{"formula": "Ruddlesden–Popper Ti3Eu2Na2O10", "xc": "PBEsol", "Hubbard-I promotion energy of an f electron into empty conduction states [eV]": 8.8}
{"formula": "rhombohedral Laves phase GaRh3Sm2", "xc": "PBEsol", "Hubbard-I promotion energy of an f electron into empty conduction states [eV]": 5.1}
{"formula": "LiNdS2", "sg": "Pm", "xc": "PBEsol", "Hubbard-I promotion energy of an f electron into empty conduction states [eV]": 5.9}
{"formula": "EuBiB2O6", "sg": "#148", "xc": "PBEsol", "Hubbard-I promotion energy of an f electron into empty conduction states [eV]": 8.6}
{"formula": "monoclinic Yb2O3", "xc": "PBEsol", "Hubbard-I promotion energy of an f electron into empty conduction states [eV]": 7.1}
{"formula": "ScEuO3", "sg": "#148", "xc": "PBEsol", "Hubbard-I promotion energy of an f electron into empty conduction states [eV]": 7.6}
{"formula": "Eu2Ge2O7", "sg": "C2/m", "xc": "PBEsol", "Hubbard-I promotion energy of an f electron into empty conduction states [eV]": 8.5}
{"formula": "UB2", "sg": "P6/mmm", "xc": "PBEsol", "Hubbard-I promotion energy of an f electron into empty conduction states [eV]": 3.1}